Simulation summary

the gas-phase ion-pair formation e⁻ + Cu(NMe2) → Cu⁺ + NMe2⁻ + e⁻ | r2SCAN-D4//ωB97X-D3(BJ) (remark: not checked against measurements) | 0 K thermochemical limit for the reaction 9.77 eV
Be-doped wurtzite ZnO with Be on 8.33% of cation sites, cell relaxed to zero stress, single Zn44Be4O48 SQS, all units switched together via the layered hexagonal phase | HSE06 on r2SCAN+rVV10 geometries (remark: not checked against measurements) | polarization reversal barrier 154.3 meV per formula unit